Within RPBE, a two-dimensional crystal of Bi2BrICl4 (biaxially strained in plane by +1%) (remark: doubtful) is found to have a valence band maximum below the vacuum level of 7.33 eV. Within DFT (PBEsol), a sheet of Mo2S3Se (-1.2% biaxial strain in its plane) (remark: doubtful) is found to have a valence band maximum below the vacuum level of 5.92 eV. A sheet of Bi3SbTe6 (+0.5% uniaxial strain along a shortest lattice vector) was studied in HSE06@PBE, where its valence band maximum below the vacuum level equals 5.54 eV. A two-dimensional crystal of GaBi2SbTe6 (at the lattice parameters of Bi2InSbTe6) was studied in DFT (PBEsol), where its valence band maximum below the vacuum level equals 5.07 eV. A two-dimensional crystal of Pb5CdO6 (at the lattice parameters of CdSn5O6) was studied in DFT (PBEsol) (remark: doubtful), where its valence band maximum below the vacuum level equals 4.80 eV. Within PBE+D3(BJ), a two-dimensional crystal of GaTlSSe (remark: doubtful) is found to have a valence band maximum below the vacuum level of 5.10 eV. A two-dimensional crystal of GeSe was studied in DFT (PBEsol), where its valence band maximum below the vacuum level equals 4.31 eV. Within r2SCAN meta-GGA, a two-dimensional crystal of GaAs is found to have a valence band maximum below the vacuum level of 5.40 eV. Within HSEsol, a sheet of TiSnS4 is found to have a valence band maximum below the vacuum level of 7.03 eV. Within DFT (PBEsol), a two-dimensional crystal of MoO3 (biaxially strained in plane by +0.75%) is found to have a valence band maximum below the vacuum level of 8.51 eV. Within HSE06 hybrid DFT, a two-dimensional crystal of SnHfS2Se2 (-1.5% in-plane uniaxial strain perpendicular to the shortest lattice vector) (remark: doubtful) is found to have a valence band maximum below the vacuum level of 6.32 eV. Within HSE06@PBE, a two-dimensional crystal of ordered Bi2Se0.5Te2.5 (+3.6% in-plane uniaxial strain perpendicular to the shortest lattice vector, other dimensions fixed) is found to have a valence band maximum below the vacuum level of 5.59 eV. Within DFT (PBE), a two-dimensional crystal of BiLiCl4 (biaxially strained in plane by -0.75%) is found to have a valence band maximum below the vacuum level of 7.54 eV. A two-dimensional crystal of MoS2 (uniaxial strain ε_xx = -1%, x ∥ shortest lattice vector) was studied in HSE06 hybrid DFT, where its valence band maximum below the vacuum level equals 6.32 eV. Within DFT (PBEsol), a two-dimensional crystal of ZrS2 (+2.4% in-plane uniaxial strain perpendicular to the shortest lattice vector) is found to have a valence band maximum below the vacuum level of 6.36 eV. A sheet of TiZr2S4Se2 was studied in HSE06 hybrid DFT, where its valence band maximum below the vacuum level equals 6.33 eV.